Calculated properties

r2SCAN+D3 run on ScF₃ (scandium fluoride) in Pm3̄m, #221 finished: ε∞ = 2.12
r2SCAN0 run on diopside (calcium magnesium metasilicate) in C2/c, #15 finished: ε∞ = 2.70